Computed values

Task: estimate the r²SCAN result for tetragonal Lu2Cu2Sn intermetallic (P4/mbm).
Answer: net spin moment 0.00 μB/atom

Task: estimate the r²SCAN result for orthorhombic praseodymium nickel germanide PrNiGe3 (Cmmm).
Answer: bulk modulus B_0 101 GPa

Q: What does r²SCAN give for the (0001) surface of Bi6O8S (R-3) (remark: may be polar)?
A: The specific surface energy is 0.56 J m-2.

Task: estimate the r²SCAN result for Y3Sc2Ga3O12 garnet (gap: HSE06, wavelength: 589, thickness: 500).
Answer: calculated Kane energy at the minimum direct band gap 4.25 eV

Q: What does r²SCAN+rVV10 give for tetragonal Ga4GeAs2Se (I-42m)?
A: The ΔH_f is -0.39 eV atom⁻¹.

Q: What does r²SCAN give for tetragonal ThAsTe (P4/nmm)?
A: The calculated density is 8.68 g/cc, the energy above the lowest-energy combination of other phases is 11 meV per atom, the cohesive energy (E_coh) is 5.05 eV atom⁻¹ and the N(E_F) is 0.22 per eV per atom.

Task: estimate the r²SCANh result for cubic calcium tantalum oxide Ca4Ta6O19 (I23).
Answer: volume per atom 13.6 Å³/atom

Task: estimate the r²SCAN result for perovskite SrBiO3.
Answer: lowest optical phonon frequency at Γ 60 1/cm and ω_max(Γ) without LO-TO splitting 558 1/cm

Q: What does r²SCAN give for tetragonal Ni15Zn4Al intermetallic (P4/mmm)?
A: The volume per atom is 11.0 Å³/atom.

Task: estimate the r²SCAN result for BaCu4O4 (P4/nbm).
Answer: volume per atom 14.8 Å³/atom

Task: estimate the HSEsol result for monoclinic LuIn31Se32S16 (Cm).
Answer: volume per atom 33.1 Å³/atom

Q: What does r²SCAN give for α-BaZn2P2?
A: The net spin moment is 0.00 μB/atom.